First-principles data

Mg substituting for Si complexed with B substituting for Si (MgSi–BSi) in 4H-CSi (4H polytype, charge -1, spin 1, on the quasi-cubic site of Si and the quasi-cubic site of Si, about C1 symmetry, nucleus: Si with 4 C at 1.87 to 1.91 Å, 1.89 Å from the atom with the most spin) was studied in PBEsol on HSE06 geometries (remark: the ground state is unsure), where its spin density integrated over the atom's Voronoi cell equals 0.015 electrons.
Within HSE, an interstitial Li atom complexed with Sn substituting for Hf (Liᵢ–Sn_{Hf}) in monoclinic HfO₂ (charge 0, spin 1/2, about C1 symmetry, nucleus: Hf with 7 O at 2.03 to 2.27 Å, 3.94 Å from the atom with the most spin) (remark: this charge is never the stable one) is found to have a spin density integrated over the atom's Voronoi cell of 0.012 electrons and a d-projected spin magnetization within the atom's PAW sphere of 0.013 electrons.
Within HSE, an interstitial Mg atom (Mgᵢ) in Si-I (charge +1, spin 1/2, about Td symmetry, nucleus: Si with 4 Si at 2.36 Å, 7.09 Å from the atom with the most spin, mean of 4 alike) (remark: probably depends on the cell's size; sensitive to the k-mesh) is found to have a spin density integrated over the atom's Voronoi cell of 0.002 electrons and a site-projected net spin of s character (PAW sphere) of 0.001 electrons.
Within DD-PBE0 on HSE06 geometries, Rh substituting for Zr (RhZr) in monoclinic O₂Zr in P2₁/c, #14 (charge +2, spin 3/2, about C1 symmetry, nucleus: Zr with 7 O at 2.03 to 2.29 Å, 3.8 Å from the atom with the most spin) (remark: a lower, rearranged state exists) is found to have a spin density integrated over the atom's Voronoi cell of -0.013 electrons.